First-principles data

| crystal | symmetry | case | theory | result | experiment |
|---|---|---|---|---|---|
| strontium cobalt phosphide SrCo2P2 | No. 139 | - | PBEsol | density 5.59 g/cm³; states at Fermi level 0.67 per eV per atom | - |
| BaZr(BO3)2 | No. 148 | - | PBE | density 4.26 g/cm³; energy above competing phases -23 meV/atom; cohesive energy 6.87 eV/atom | - |
| LiTbMgHg4 intermetallic | No. 38 | - | r²SCAN | formation energy -0.40 eV per atom | - |
| cesium europium chloride Cs3EuCl6 | No. 14 | - | PBE | largest atomic moment 6.17 μB; magnetisation 0.17 T; lead of parallel spins over the best other order 0.0 meV per magnetic atom | - |
| lithium molybdenum oxide Li2MoO3 | No. 2 | - | r2SCAN+U+rVV10 | density 4.73 g/cm³; energy above competing phases 6 meV/atom | Li2MoO3 (α, cubic, Fm-3m): density = 4.89 g/cm³ (X-ray density, X-ray diffraction) |
| copper sulfide Cu7S8 | No. 166 | - | PBE | density 4.47 g/cm³; energy above competing phases 16 meV/atom; cohesive energy 3.45 eV/atom; states at Fermi level 0.33 per eV per atom | - |
| cesium strontium vanadium oxide CsSrVO4 | No. 11 | - | PBE | formation energy -2.61 eV per atom | - |
| cobalt beryllium carbide CoBe4C | No. 63 | - | PBE | net magnetic moment 0.13 μB per atom | - |
| uranium nickel antimonide UNiSb2 | No. 129 | - | r²SCAN | net magnetic moment 0.00 μB per atom | - |
| TlSiTe2 | No. 14 | - | r²SCAN | density 5.47 g/cm³; cohesive energy 3.07 eV/atom | - |
| potassium sodium iron oxide KNa3FeO3 | No. 36 | - | r²SCAN | formation energy -1.44 eV per atom | - |
| Cs2NiO3 | P-1 | - | r2SCAN+U | density 4.71 g/cm³ | - |
| BeV2SiO8 | No. 5 | - | r²SCAN | net magnetic moment 0.00 μB per atom | - |
| Rb2AgInCl6 double perovskite | No. 225 | - | HSEsol | calculated band gap 2.29 eV | - |
| sodium barium tungsten oxide Na2BaW2O8 | No. 148 | - | HSE06 | calculated least direct gap 6.86 eV | - |
| magnesium iron aluminum sulfide Mg2FeAl3S8 | No. 44 | - | r²SCAN | largest atomic moment 3.58 μB; magnetisation 0.00 T; lead of parallel spins over the best other order -88 meV per magnetic atom | - |
| Zn2AlSi2N5 | No. 20 | - | PBE | net magnetic moment 0.00 μB per atom | - |
| PdPtAu intermetallic | No. 63 | - | r²SCAN | density 17.40 g/cm³; energy above competing phases 41 meV/atom; cohesive energy 4.42 eV/atom; states at Fermi level 1.20 per eV per atom | - |
| zinc manganese chloride ZnMnCl4 | No. 43 | - | a study of an altermagnet's splitting in HSE06 (with r2SCAN+U's k-mesh correction) | mean altermagnetic splitting in HSE06 0.089 eV | - |
| Li2CaGeO4 | No. 121 | - | HSE06 | net magnetic moment 0.00 μB per atom | - |
| sodium zinc phosphide NaZnP | No. 129 | - | HSE06 | calculated least direct gap 1.79 eV | - |
| Cs4Cd2TeSe3 | No. 8 | - | HSE06 under pressure (with r2SCAN+rVV10's cells and pressures) | least direct HSE06 gap's slope with the logarithm of the volume -3.22 eV | - |
| LiTlCl2 | Cmcm | - | r²SCAN | density 4.56 g/cm³; energy above competing phases 6 meV/atom; cohesive energy 3.18 eV/atom | - |
| FeCo2Be intermetallic | No. 123 | - | r²SCAN | formation energy -0.17 eV per atom | - |
| barium cobalt aluminum silicide BaCoAl4Si2 | No. 123 | - | r²SCAN | bulk modulus 89 GPa | - |
| CoAsO4 | I-4 | element: Li | r2SCAN+U | mean voltage of filling it with Li 4.44 V; capacity on filling it with Li 131 mAh/g | - |
| RbTlSe2 | I4/mcm | - | a fit to the RPA's screening (on r2SCAN's bands) | inverse range of the screening 1.17 Å⁻¹ | - |
| cesium calcium scandium iodide Cs2CaScI6 | No. 187 | - | HSE06 | calculated least direct gap 1.47 eV; calculated band gap with spin-orbit coupling 1.25 eV | - |
| molybdenum carbide Mo2C | No. 58 | - | PBE | density 9.03 g/cm³; energy above competing phases -57 meV/atom; cohesive energy 6.97 eV/atom; states at Fermi level 0.59 per eV per atom | Mo2C (hexagonal, P63/mmc): density = 9.12 g/cm³ (theoretical (fully dense)); Mo2C (β, hexagonal, P63/mmc): cohesive energy = 7.18 eV per atom (atomization energy from thermochemical data at 298 K) |
| CrSiS3 | R-3 | - | PBE | calculated band gap 1.51 eV | - |
| NaAl(SO4)2 | C2/m | - | GW (G0W0@r2SCAN) | calculated band gap 9.71 eV | - |
| MoB2O6 | No. 31 | - | r²SCAN | volume 12.3 Å³ per atom | - |